A surface O atom (bonded to H and Ga, and to Ti of the adsorbate; donating an H bond to O; 1.4 Å below the adsorbate-free surface's top heavy atom) beside the adsorbed product of the step O-Ti(OiPr)3* + H2O → O-Ti(OH)(OiPr)2* + iPrOH (earlier: Ti(OiPr)4 binds at O-H and loses OiPr as iPrOH) on amorphous InGaZnO4 surface with OH at an areal density of 6.9 nm⁻² (θ = 0.86 nm⁻²) was studied in r²SCAN+rVV10 (remark: one small patch, and a learned potential made the glass; the surface is metastable, as it has a lower form; the product may have lower forms), where its oxygen–hydrogen bond length equals 0.97 Å, its oxygen–gallium bond length equals 1.98 Å, its O–Ti bond length to the adsorbate equals 2.00 Å and its H···A contact length of the donated hydrogen bond (A = O) equals 2.13 Å.

Within r²SCAN+rVV10, an O atom (in HO2; bonded to H and O; donating an H bond to S) of reacted O3 (split into HO2 (with H from the slab, on S) and HOS (with SH from the slab, on Zn)) on zinc-blende ZnS(110) surface with one H2S for every top-layer Zn, a third of them dissociated into SH and H (θ = 0.82 nm⁻²) (remark: the surface is metastable, as it has a lower form; other products may be lower) is found to have an oxygen–hydrogen bond length of 1.02 Å, a length of the O–O bond of 1.46 Å, a H···A contact length of the donated hydrogen bond (A = S) of 2.01 Å and a height along the surface normal, measured from the adsorbate-free slab's topmost heavy atom of 1.1 Å.

Within r²SCAN+rVV10, an O atom (bonded to H and C; donating an H bond to O) of intact adsorbed hexafluoroacetylacetone (enol) on surface-fluorinated monoclinic HfO2(001) bearing 7.6 bridging fluorine atoms per square nanometer (θ = 0.95 nm⁻²) (remark: one of several forms of this termination; the surface is metastable, as it has a lower form; at best metastable, as a reacted form is lower) is found to have an oxygen–hydrogen bond length of 0.97 Å, an oxygen–carbon bond length of 1.39 Å, a H···A contact length of the donated hydrogen bond (A = O) of 2.08 Å and a height along the surface normal, measured from the adsorbate-free slab's topmost heavy atom of 1.6 Å.

An O atom (in F2HOTi; bonded to H and Ti, and to Ti of the surface; donating an H bond to O) of the adsorbed product of the step O-TiF3* + H2O → O-TiF2(OH)* + HF (earlier: TiF4 binds at O-H and loses F as HF) on TiO2(001) (anatase, hydroxylated, terminal OH at 4.7 nm⁻²) (θ = 0.78 nm⁻²) was studied in r²SCAN+rVV10 (remark: the real surface's full reconstruction is left out; the product may have lower forms), where its oxygen–hydrogen bond length equals 0.99 Å, its oxygen–titanium bond length equals 1.93 Å, its O–Ti bond length to the surface equals 2.07 Å, its H···A contact length of the donated hydrogen bond (A = O) equals 1.72 Å and its height along the surface normal, measured from the adsorbate-free slab's topmost heavy atom equals 0.2 Å.

An O atom (in a molecule with no bond to the surface; bonded to H and O; donating an H bond to N; one of 2 alike) of intact adsorbed H2O2 on β-Si3N4(0001) with 6.0 NH2 and 6.0 NH per nm² (coverage 0.67 per nm²) was studied in r²SCAN+rVV10, where its oxygen–hydrogen bond length equals 1.00 Å, its length of the O–O bond equals 1.46 Å, its H···A contact length of the donated hydrogen bond (A = N) equals 1.73 Å and its height along the surface normal, measured from the adsorbate-free slab's topmost heavy atom equals 1.6 Å.

Within r²SCAN+rVV10, a surface O atom (bonded to H and Si; donating an H bond to N; 0.8 Å below the adsorbate-free surface's top heavy atom) beside reacted aniline (split into C7H9N (with CH3 from the slab, with no bond to the surface) and H (on O)) on SiO2(101) (α-cristobalite, 4.9 OCH3 nm⁻²) (θ = 0.61 nm⁻²) (remark: other products may be lower) is found to have an oxygen–hydrogen bond length of 1.00 Å, an oxygen–silicon bond length of 1.60 Å and a H···A contact length of the donated hydrogen bond (A = N) of 1.75 Å.

A surface O atom (bonded to H and Ga, and to Ga of the adsorbate; 0.3 Å below the adsorbate-free surface's top heavy atom) beside the adsorbed product of the step O-H* + GaEt3 → O-GaEt2* + C2H6 on (010)-oriented β-Ga2O3 with a hydroxylated surface (terminal OH: 5.8 × 10¹⁴ cm⁻², bridging OH: 5.8 × 10¹⁴ cm⁻²) (θ = 0.73 nm⁻²) was studied in r²SCAN+rVV10 (remark: the product may have lower forms), where its oxygen–hydrogen bond length equals 0.97 Å, its oxygen–gallium bond length equals 1.92 Å and its O–Ga bond length to the adsorbate equals 2.00 Å.

An O atom (bonded to H and O, and to In of the surface) of intact adsorbed H2O2 on bare InP(110) (coverage 0.68 per nm²) was studied in r²SCAN+rVV10 (remark: at best metastable, as a reacted form is lower), where its oxygen–hydrogen bond length equals 0.99 Å, its length of the O–O bond equals 1.44 Å, its O–In bond length to the surface equals 2.36 Å and its height along the surface normal, measured from the adsorbate-free slab's topmost heavy atom equals 1.1 Å.

Within r²SCAN+rVV10, a surface O atom (bonded to H and In, and to Hf of the adsorbate; 0.5 Å above the adsorbate-free surface's top heavy atom) beside reacted Hf(NEtMe)4 (turned into C12H33HfN4 (with H from the slab, on O)) on hydroxylated bixbyite In2O3(111), with 3.4 bridging OH per nm² (coverage 0.56 per nm²) (remark: other products may be lower) is found to have an oxygen–hydrogen bond length of 0.96 Å, an oxygen–indium bond length of 2.21 Å and an O–Hf bond length to the adsorbate of 2.11 Å.

Within r²SCAN+rVV10, a surface O atom (bonded to H and 2 Al, and to Al of the adsorbate; donating 2 H bonds to O; level with the adsorbate-free surface's top heavy atom) beside the adsorbed product of the step O-AlMe(OiPr)* + H2O2 → O-Al(OMe)(OiPr)* + H2O (earlier: AlMe2(OiPr) monomer binds at O-H and loses Me as CH4) on surface-hydroxylated (0001) α-Al2O3 (areal density of bridging OH = 15.3 nm⁻²) (θ = 0.73 nm⁻²) (remark: the product may have lower forms) is found to have an oxygen–hydrogen bond length of 0.98 Å, a shortest O–Al bond of 1.86 Å, a longest O–Al bond of 1.95 Å, an O–Al bond length to the adsorbate of 2.23 Å and a closest H···O contact among donated hydrogen bonds of 2.00 Å.

A surface O atom (bonded to H and 2 Zn; 0.2 Å above the adsorbate-free surface's top heavy atom) beside the adsorbed product of the step O-GaMe2* + H2O → O-GaMe(OH)* + CH4 (earlier: GaMe3 binds at O-H and loses Me as CH4) on hydroxylated wurtzite ZnO(0001), with 5.6 bridging OH per nm² (coverage 0.92 per nm²) was studied in r²SCAN+rVV10 (remark: the slab has an unscreened polarization field; the product may have lower forms), where its oxygen–hydrogen bond length equals 0.96 Å, its shortest O–Zn bond equals 2.05 Å and its longest O–Zn bond equals 2.07 Å.

An O atom (bonded to H and C) of intact adsorbed acetylacetone (enol) on bare Si0.5Ge0.5(100) slab with surface dimers buckled in a p(2 × 2) pattern (θ = 0.82 nm⁻²) was studied in r²SCAN+rVV10 (remark: one random arrangement of the alloy), where its oxygen–hydrogen bond length equals 0.97 Å, its oxygen–carbon bond length equals 1.43 Å and its height along the surface normal, measured from the adsorbate-free slab's topmost heavy atom equals 1.7 Å.

Within r²SCAN+rVV10, an O atom (in OH; bonded to H, and to 3 La of the surface; donating an H bond to O) of reacted H2O2 (split into 2 × OH (on La)) on hexagonal La2O3 with a bare (0001) surface (θ = 0.83 nm⁻²) (remark: other products may be lower) is found to have an oxygen–hydrogen bond length of 0.98 Å, a d_min(O_ads–La_surf) of 2.33 Å, a max. O-La bond length (adsorbate-substrate) of 2.64 Å, a H···A contact length of the donated hydrogen bond (A = O) of 1.67 Å and a height along the surface normal, measured from the adsorbate-free slab's topmost heavy atom of 0.5 Å.